At the DD-r²SCAN level, a nearest-neighbor Y<sub>Al</sub>–O<sub>i</sub> pair in corundum (alumina) (most stable configuration of each charge state) (remark: not checked against measurements) shows a transition level above valence band (+2/+1) of 1.25 eV, a pressure coefficient of the transition level's height above the valence band (+2/+1) of -17 meV/GPa and a pressure coefficient of the transition level's depth below the conduction band (+2/+1) of 68 meV/GPa.

According to r²SCAN, an O vacancy filled by one H in amorphous In<sub>2</sub>O<sub>3</sub> (150-atom simulation cells) (q = +1, H–In = 1.89 and 2.09 Å, nearest O at 2.66 Å from H) (remark: a learned potential made the glass; this method's wavenumbers just missed their lab check) has a highest harmonic wavenumber of H of 1382 cm-1 and a Bader charge of H of -0.49 e.

According to rev-vdW-DF2, the band of the Si-O stretch of O bonded to Mo and Si (mixed with the Mo-O stretch of O bonded to Mo and Si; one mode per cell) at the reacting site after the step O-MoCl4* + H2S → O-MoCl3(SH)* + HCl (earlier: MoCl5 binds at O-H and loses Cl as HCl) on α-cristobalite SiO2(101) with 4.9 single silanols per nm² (1.6 nm² cell) (remark: the product may have lower forms) has a mean length of the stretching bonds of 1.675 Å.

According to HISS + one-dimensional multiphonon theory with HSE06 coupling, a nearest-neighbor Ge<sub>Si</sub>–Mg<sub>Si</sub> pair in 4H-silicon carbide (hk configuration on Si sites, total magnetic moment 2 μ_B for q = 0 and 1 μ_B for q = -1) (remark: the pair isn't bound at some charges; from an extrapolated curve; such values missed their lab check badly, and real capture can be far faster) has a direct multiphonon capture cross-section at 300 K (hole capture at charge -1) of 1.2e-14 cm².

According to transition-state theory with Eckart tunneling on r²SCAN-D4//ωB97X-D3(BJ), the gas-phase oxidative addition RuCl2(CO)2 + HI → RuHCl2I(CO)2 (remark: the same calculation in ωB97M-V missed its lab check on rates; one step's saddle wasn't found in DFT; may be far slower at low pressure) has a log10 of the rate constant in cm³ molecule⁻¹ s⁻¹ (100 °C, high-pressure limit) of -24.7, a log10 of the rate constant in cm³ molecule⁻¹ s⁻¹ (200 °C, high-pressure limit) of -22.2, a log10 of the rate constant in cm³ molecule⁻¹ s⁻¹ (300 °C, high-pressure limit) of -20.5 and a log10 of the rate constant in cm³ molecule⁻¹ s⁻¹ (400 °C, high-pressure limit) of -19.3.

At the r²SCAN level, Zn on Ga's site next to interstitial F in wurtzite GaN [P63mc] (charge -1, Cs symmetry, local vibrational mode: the 3rd highest of 6, mostly of atoms other than the defect's F) (remark: may lie within the host's longitudinal optical band) shows a share of the mode's kinetic energy (on an N 2.40 Å from the defect's F, the higher in share of 2 such) of 0.27, a share of the mode's kinetic energy (on an N 2.40 Å from the defect's F, the lower in share of 2 such) of 0.20, a share of the mode's kinetic energy (on an N 2.48 Å from the defect's F, the higher in share of 2 such) of 0.18, a share of the mode's kinetic energy (on an N 2.48 Å from the defect's F, the lower in share of 2 such) of 0.07 and a share of the mode's kinetic energy (on the defect's F) of 0.03.

According to r²SCAN molecular dynamics, the recoil ejection of HfF2 from the surface of initially bare monoclinic HfO2(-111), then modified (O replaced by 2 F: 10.7 per nm²) (kick along the outward normal to the group HfF2 as a whole, which has 4 Hf-F bonds to the surface and whose Hf lies 1.63 Å below the highest atom, 1.31 nm² cell at 0 K) (remark: not checked against measurements) has an outward kinetic energy left to the HfF4 once it has escaped (estimated after a recoil of 12.03 eV) of 4.29 eV, an outward kinetic energy left to the HfF4 once it has escaped (estimated after a recoil of 12.69 eV) of 5.02 eV, an outward kinetic energy left to the HfF4 once it has escaped (estimated after a recoil of 13.39 eV) of 5.74 eV and an outward kinetic energy left to the HfF4 once it has escaped (estimated after a recoil of 22.31 eV) of 13.18 eV.

At the r²SCAN ΔSCF on r²SCAN+rVV10 geometries level, a surface Ga atom (bonded to 3 As, and to Cl of the adsorbate; 0.2 Å below the adsorbate-free surface's top heavy atom) beside reacted Cl2 (split into Cl (on As) and Cl (on Ga)) on clean GaAs(110) (coverage 0.74 × 10¹⁴ cm⁻²) (remark: its lab check passed, but had no case like this; other products may be lower) shows a core-level Ga 2p3/2 binding-energy shift (relative to the substrate's own line) of 0.14 eV, an initial-state part of the Ga 2p3/2 shift (relative to the substrate's own line) of -0.24 eV and a final-state (screening) part of the Ga 2p3/2 shift (relative to the substrate's own line) of 0.38 eV.

According to r²SCAN molecular dynamics, a primary O recoil in IGZO (layered, Ga/Zn-ordered structure, axes b < a < c, bonded to 3 In and 1 Zn, 182-atom cell at 0 K, kicked along [-0.74 1 -0.52], 51° from pointing at a bonded neighbour, on a line that passes 0.7 Å from the Ga atom 3.8 Å ahead, one trajectory after a recoil of 17.2 eV) (remark: may be off, as a trajectory didn't conserve energy well) has a distance of the struck atom from its site (at 28.66 fs) of 2.73 Å, a distance of the struck atom from its site (at 42.84 fs) of 2.79 Å, a distance of the struck atom from its site (at 62.71 fs) of 2.52 Å, a distance of the struck atom from its site (at 93.98 fs) of 2.33 Å, a distance of the struck atom from its site (at 140.2 fs) of 2.60 Å and a distance of the struck atom from its site (at 210.94 fs) of 2.61 Å.

At the LAK on r²SCAN geometries level, an In atom (bonded to 6 O; to 5 O without the defect; 3.50 Å from the defect) at interstitial H (charge -1; as a hydroxyl; nearest metals Zn at 2.2 Å, In at 2.4 Å, In at 2.5 Å, In at 2.7 Å and In at 3.1 Å) in amorphous In-Zn oxide (In:Zn = 5:1) (remark: such values missed their lab check, which had only other elements; a learned potential made the glass; the structure isn't a minimum in HSE06; it may ionize in a larger cell; metals trap two of the electrons, and in HSE06 such forms are almost never as stable as charge +1; includes a lasting rearrangement of the glass) shows a quadrupole coupling C_Q of ¹¹⁵In of -249 MHz.

According to rev-vdW-DF2, the reaction Ru(Me-amd)2(CO)2* → Ru(Me-amd)2(CO)* + CO* on Ru(0001) precovered with 1.9 Me-amd per nm² (1.59 nm² cell, Me-amd: N,N'-dimethylacetamidinate) (remark: this method missed its lab check on clean surfaces' barriers; no saddle, as the path falls straight to the products) has an energy of the proposed path's top above the adsorbed reactant of 0.09 eV and an energy of the proposed path's top relative to the gas-phase reactant of -3.34 eV.

At the r²SCAN+rVV10//rev-vdW-DF2 level, gaseous AlC12H33OSi3 in the saturated vapor over solid Al2(C4H11OSi)2(CH2SiMe3)4 (C4H11OSi has SMILES C[Si](C)(C)C[O-], CH2SiMe3 has SMILES C[Si](C)(C)[CH2-]) (molecular crystal, space group P-1, Z = 2 in the primitive cell, hypothetical structure based on the Ga analogue) (remark: the same calculation in rev-vdW-DF2 missed its lab check on differences between like compounds; melting and decomposition are ignored) shows a mole fraction (at the temperature where the vapor pressure is 1 Torr) of 8.5e-07.

At the rev-vdW-DF2 level, the reaction cyclo[C(CHCH)CCCHCH]* → CHCHCCHCHCC* on Al-terminated NiAl(100) shows a C-C distance in the transition state (breaking bond) of 2.22 Å, a magnitude of the transition state's imaginary frequency (rigid slab) of 279 cm-1, a net Bader charge on the adsorbate in the transition state of -3.87 e and a zero-point correction to the forward barrier of -0.09 eV.

According to rev-vdW-DF2, the reaction SiH3Cl* → SiH3* + Cl* on Si-terminated CoSi2(111) precovered with 5.4 Co per nm² (1.12 nm² cell) (remark: not checked against measurements; an adsorbed state may be short-lived; it may split as it lands) has a reaction energy (each species adsorbed separately) of -0.47 eV.

According to PBEsol on rescaled r²SCAN geometries, B<sub>i</sub> in zirconium nitride [Fm-3m] (B replaces N and the displaced N goes off-lattice (lowest-energy site), 1 N neighbours, vs. α-rhombohedral B) (remark: not checked against measurements) has a solution energy (without zero-point energy) of 3.86 eV.

At the r²SCAN level, a free-standing [111] nanowire (d = 0.59 nm) of trimolybdenum silicide [Pm-3n] (16-atom Mo<sub>12</sub>Si<sub>4</sub> repeat unit) (remark: magnetic here, unlike the bulk, perhaps spuriously; functionals differ widely on its moments) shows a largest atomic magnetic moment of 0.34 μB, a lowest atomic magnetic moment (negative if opposed to the largest) of -0.27 μB and a net sum of the atomic magnetic moments (per 16-atom cell) of 0.03 μB.

According to G0W0@ωB97X-D3(BJ)//ωB97X-D3(BJ), gaseous Co(O)H2 (name: dihydridooxocobalt) (remark: not checked against measurements; a species has a lower, rearranged form) has a binding energy of occupied level 7 (counted from the highest, with levels of like energy grouped) of 12.6 eV, a binding energy of occupied level 8 (counted from the highest, with levels of like energy grouped) of 12.8 eV, a binding energy of occupied level 9 (counted from the highest, with levels of like energy grouped) of 12.9 eV, a binding energy of occupied level 10 (counted from the highest, with levels of like energy grouped) of 13.2 eV, a binding energy of occupied level 11 (counted from the highest, with levels of like energy grouped) of 13.3 eV and a binding energy of occupied level 12 (counted from the highest, with levels of like energy grouped) of 13.8 eV.

According to r²SCAN, Zn<sub>Hf</sub> in hafnium diboride [P6/mmm] (chemical-potential range limited by precipitation of the pure elements or by vacancies forming spontaneously, without other compounds as competing phases) (remark: not checked against measurements; may not be converged with the cell's size) has a solution energy (Hf-rich, Zn from bulk Zn) of 4.63 eV and a solution energy (B-rich, Zn from bulk Zn) of 1.42 eV.

At the r²SCAN level, Nb<sub>Al</sub> in copper dialuminide [I4/mcm] (remark: not checked against measurements) shows a solution energy (against bulk Nb and bulk Al) of 0.08 eV.

According to r²SCAN, a Zn atom (bonded to 4 O; 3.18 Å from the defect) at interstitial H (charge +1; as a hydroxyl; nearest metals Zn at 2.3 Å, Zn at 2.5 Å, Ga at 2.6 Å, Zn at 2.8 Å and Ga at 2.9 Å) in gallium zinc oxide (amorphous, 1 Ga per 2 Zn) (remark: such values missed their lab check; a learned potential made the glass; includes a lasting rearrangement of the glass) has a quadrupole coupling C_Q of ⁶⁷Zn of 23.3 MHz and a field-gradient asymmetry η of 0.77.

According to r²SCAN, an O atom (bonded to 3 In and 1 Zn; 2.76 Å from the defect) at interstitial H (charge -1; as H on metal; nearest metals In at 1.7 Å, Zn at 2.2 Å, Ga at 3.0 Å, In at 3.1 Å and In at 3.5 Å) in In-Ga-Zn oxide (amorphous, 10:1:1 metal atomic ratio) (remark: not checked against measurements; a learned potential made the glass; usually not the lowest form at this charge; includes a lasting rearrangement of the glass; without the cell's charged background, about 0.2 eV higher per unit of positive charge; with the core hole its sign may differ) has an initial-state O 1s binding-energy shift (relative to its element's mean in the defect-free film) of 0.28 eV and an initial-state O 1s binding-energy shift (relative to the same atom without the defect) of -0.06 eV.

At the ωB97X-D3(BJ) level, the reactant complex of the gas-phase reaction Hf(CH3O)(MeCp)2(CH3) + Si(O)(OSiH3)2 → Hf(OSi(OCH3)(OSiH3)2)(MeCp)2(CH3) (singlet; second reactant: a molecular model of a silanone, which is an Si=O; surface modeled: silica) shows a Hf-O distance (bond that the reaction breaks) of 2.33 Å, a Hf-O Mayer bond order (bond that the reaction breaks) of 0.28, a Hf-O distance (bond that the reaction forms) of 4.10 Å, a Hf-O Mayer bond order (bond that the reaction forms) of 0.00, a Si-O distance (bond that the reaction forms) of 1.70 Å and a Si-O Mayer bond order (bond that the reaction forms) of 0.85.

At the DFT-LDA level, zinc blende AlN with B on 4.17% of the cation sites and Lu on 4.17% of the cation sites (stress-free, one quasi-random Al44B2Lu2N48 cell) (remark: not checked against measurements) shows an energy relative to the wurtzite phase of 50.7 meV per formula unit.

At the HSE06 on r²SCAN geometries level, N_As at the B core of the 30° Shockley partial dislocation in boron arsenide [F-43m] (Burgers vector 1/6⟨112⟩, line along ⟨110⟩, glide plane (111), core structure: glide set, with its core atoms paired along the line, one defect per 13.5 Å of line) (remark: the same calculation in r2SCAN missed its lab check in Si) shows a binding energy to the dislocation (positive if they attract, Fermi level 0.12 eV above the valence band) of 0.76 eV and a binding energy to the dislocation (positive if they attract, Fermi level 1.16 eV above the valence band) of 0.76 eV.